Computed values

Formula, Symmetry, Case, Functional, Remark, Result
CSi5N8, F-43m, -, rSCAN, doubtful, hole mass (harmonic mean over directions) 0.697 m_e
Mg3Zn4O7, R3m, R3m order with 29% unlike pairs, DFT-PBE, -, lattice constant a 3.269 Å; lattice constant c 55.84 Å; density 4.303 g/cm³; mean distance to the nearest neighbour 1.995 Å